Computed values

[RPBE//rev-vdW-DF2] adsorbed HCl on the mixed Ru/Si-terminated (110) surface of CsCl-type RuSi with a precoverage of 7.2 Cl atoms per nm², A = 0.97 nm² (remark: the same calculation in rev-vdW-DF2 missed its lab check on clean surfaces; an adsorbed state may be short-lived; it binds differently on the clean surface): coverage-induced change in adsorption energy from the clean surface (positive if weaker) = -0.03 eV
[rev-vdW-DF2] NO adsorbed on Ru(0001) precovered with 1.9 (MeCp) per nm², 1.59 nm² cell (remark: this method missed its lab check on clean surfaces; the clean surface's cell may differ in width): coverage-induced change in adsorption energy from the clean surface (positive if weaker) = -0.16 eV
[r2SCAN+rVV10//rev-vdW-DF2] SiH3SiHSiH3 adsorbed on Si-terminated IrSi(011) (axes b < a < c) precovered with 4.4 PF3 per nm², A = 1.57 nm² (remark: the same calculation in rev-vdW-DF2 missed its lab check on clean surfaces; an adsorbate has partly split; an adsorbed state may be short-lived): coverage-induced change in adsorption energy from the clean surface (positive if weaker) = 1.32 eV
[rev-vdW-DF2] SiH3 adsorbed on Si-terminated MnP-type RhSi(011) (axes b < a < c) precovered with 8.8 Cl per nm², 1.58 nm² cell (remark: this method missed its lab check on clean surfaces; an adsorbed state may be short-lived): coverage-induced change in adsorption energy from the clean surface (positive if weaker) = 0.25 eV
[optB88-vdW//rev-vdW-DF2] MoO2(acac)2 adsorbed on Mo(110) precovered with 14.3 Zn per nm², 1.75 nm² cell, acac: acetylacetonate (remark: the same calculation in rev-vdW-DF2 missed its lab check on clean surfaces; an adsorbed state may be short-lived; it binds differently on the clean surface): coverage-induced change in adsorption energy from the clean surface (positive if weaker) = 4.00 eV
[optB88-vdW//rev-vdW-DF2] IrF6 adsorbed on Al/Ir-terminated IrAl(110) precovered with 6.8 CH3 per nm², 1.02 nm² cell (remark: the same calculation in rev-vdW-DF2 missed its lab check on clean surfaces; an adsorbed state may be short-lived; the surface itself rearranges; it may split as it lands): coverage-induced change in adsorption energy from the clean surface (positive if weaker) = 0.57 eV
[r2SCAN+rVV10//rev-vdW-DF2] atomic H adsorbed on Ni/Si-terminated NiSi(111) precovered with 1.9 (EtCp) per nm², A = 1.54 nm² (remark: the same calculation in rev-vdW-DF2 missed its lab check on clean surfaces; the clean surface's cell may differ in width): coverage-induced change in adsorption energy from the clean surface (positive if weaker) = 0.02 eV
[rev-vdW-DF2] ScCl3 adsorbed on (111)-oriented, Al/Sc-terminated Al3Sc after prior adsorption of 8.6 CH3 per nm², A = 1.16 nm² (remark: this method missed its lab check on clean surfaces; the layer rearranges into a higher form than its reference, and a lower one may exist; it binds differently on the clean surface): coverage-induced change in adsorption energy from the clean surface (positive if weaker) = 1.56 eV
[RPBE//rev-vdW-DF2] Ir(PF3)4 adsorbed on Ir(111) precovered with 5.0 P per nm², 1.61 nm² cell (remark: the same calculation in rev-vdW-DF2 missed its lab check on clean surfaces; an adsorbed state may be short-lived; the clean surface was searched harder than the layer): coverage-induced change in adsorption energy from the clean surface (positive if weaker) = -0.51 eV
[RPBE//rev-vdW-DF2] MoCl5 adsorbed on the Si-terminated (110) face of Mo3Si after preadsorption of 5.9 CH3 species per nm², A = 1.35 nm² (remark: the same calculation in rev-vdW-DF2 missed its lab check on clean surfaces; the layer rearranges into a higher form than its reference, and a lower one may exist; it may split as it lands): coverage-induced change in adsorption energy from the clean surface (positive if weaker) = 2.92 eV
[RPBE//rev-vdW-DF2] H2 adsorbed on Si-terminated PtSi(011) (axes b < a < c) with 6.3 Cl per nm² adsorbed beforehand, A = 1.58 nm² (remark: the same calculation in rev-vdW-DF2 missed its lab check on clean surfaces; an adsorbed state may be short-lived): coverage-induced change in adsorption energy from the clean surface (positive if weaker) = -0.01 eV
[RPBE//rev-vdW-DF2] TiCl4 adsorbed on Al-terminated γ-TiAl(110) precovered with 6.6 C2H5 per nm², A = 1.37 nm² (remark: the same calculation in rev-vdW-DF2 missed its lab check on clean surfaces; the surface itself rearranges; may include the slab's own magnetism; the program warned about an electronic state; an adsorbed state may be short-lived; may include a further rebuilding of the surface; it binds differently on the clean surface): coverage-induced change in adsorption energy from the clean surface (positive if weaker) = 1.45 eV
[rev-vdW-DF2] RhCl3(ads) on CH3-precovered Rh(111) with a CH3 areal density of 7.0 × 10^14 cm⁻², A = 1.01 nm² (remark: this method missed its lab check on clean surfaces; an adsorbed state may be short-lived; it may split as it lands): coverage-induced change in adsorption energy from the clean surface (positive if weaker) = 1.30 eV
[optB88-vdW//rev-vdW-DF2] MoO2Cl2 on Si-terminated tetragonal MoSi2(112) with 6.5 CH3 nm⁻² preadsorbed, A = 1.24 nm² (remark: the same calculation in rev-vdW-DF2 missed its lab check on clean surfaces; the surface itself rearranges; the layer rearranges into a higher form than its reference, and a lower one may exist; it may split as it lands; an adsorbed state may be short-lived; the layer has a lower arrangement that the search missed; may include a further rebuilding of the surface): coverage-induced change in adsorption energy from the clean surface (positive if weaker) = 0.35 eV
[rev-vdW-DF2] Si2Cl6 adsorbed on Si-terminated CoSi2(111) precovered with 1.3 iPr-amd per nm², 1.49 nm² cell, iPr-amd: N,N'-diisopropylacetamidinate (remark: this method missed its lab check on clean surfaces; the clean surface's cell may differ in width): coverage-induced change in adsorption energy from the clean surface (positive if weaker) = -0.03 eV
[rev-vdW-DF2] AlI3 adsorbed on Al-terminated Al3Ti(110) precovered with 17.1 Al per nm², 1.4 nm² cell (remark: this method missed its lab check on clean surfaces; the surface itself rearranges; an adsorbed state may be short-lived; it may split as it lands): coverage-induced change in adsorption energy from the clean surface (positive if weaker) = 0.90 eV